## CrRuCuIn (space group P4mm), (110) surface, 6.8 Å film
DFT-PBEsol results
remark: not the ground state; doubtful
γ_surf: 1.51 J/m2

## C49 hafnium disilicide, (001)-oriented surface, 7.3-Å-thick slab
DFT-PBEsol results
γ_surf: 1.73 J/m2

## delta-titanium mononitride, (001)-oriented surface, 10.6-Å-thick slab
MEAM (force field) results
γ_surf: 1.30 J/m2

## AuCu3-type ScIn3 (space group Pm-3m), (111) surface, 7.7 Å film
DFT-PBEsol results
γ_surf: 0.78 J/m2

## rhombohedral cadmium zinc sulfide (CdZnS2) (space group R3m), (11-20)-oriented surface, 3.9-Å-thick slab
PET-OMAD-S (machine-learned potential) results
γ_surf: 0.33 J/m2

## CuAl2-type chromium diantimonide, (101)-oriented surface, 10.8-Å-thick slab
DFT-PBE results
γ_surf: 0.59 J/m2

## tetragonal potassium zinc oxide (K2Zn6O7) (space group P42/mnm), (110)-oriented surface, 7.7-Å-thick slab
DFT-PBEsol results
γ_surf: 0.99 J/m2

## monoclinic magnesium zinc oxide (Mg3ZnO4) (space group C2/m), (010)-oriented surface, 4.5-Å-thick slab
DFT-PBEsol results
γ_surf: 2.21 J/m2

## trigonal indium aluminum antimonide (InAl2Sb3) (space group P3m1), (11-20)-oriented surface, 4.4-Å-thick slab
PW91 results
remark: doubtful: it includes the strain energy of another functional's geometry
γ_surf: 0.41 J/m2

## trigonal indium gallium aluminum arsenide (InGaAlAs3) (space group P3m1), (11-20)-oriented surface, 8.2-Å-thick slab
DFT-r2SCAN results
remark: doubtful: it includes the strain energy of another functional's geometry
γ_surf: 0.65 J/m2

## cubic indium (space group Im-3m), (001)-oriented surface, 5.7-Å-thick slab
DFT-PBE results
γ_surf: 0.41 J/m2
expt.: In (I4/mmm): mean surface energy = 0.63 J/m² (generally measured just below melting point)

## orthorhombic bismuth(III) phosphate (space group Cmcm), (001)-oriented surface, 10.8-Å-thick slab
DFT-PBEsol results
γ_surf: 0.36 J/m2